First-principles data

Formula  Space group  Case  Theory  Result
Fe2CoNiB4  Amm2  -0.5% biaxial strain in the (010) plane  PET-OMat-S (machine-learned potential)  energy relative to the unstrained cell 0.603 meV/atom; mean in-plane stress, positive in tension -2.438 GPa
tetragonal GeO4Si  #109  ε_biax = +3% in the (001) plane  DFT-r2SCAN  energy relative to the unstrained cell 19.59 meV/atom; mean in-plane stress, positive in tension 11.22 GPa
Ru4Cu3Al3  Cm  +1.6% biaxial strain in the (001) plane  PET-OMat-S (machine-learned potential)  energy relative to the unstrained cell 2.530 meV/atom; mean in-plane stress, positive in tension 1.830 GPa
CuInSn2O6  R3  +1% uniaxial strain along [11-20]  vdW-DF-cx  energy relative to the unstrained cell 0.689 meV/atom; uniaxial stress, positive in tension 1.695 GPa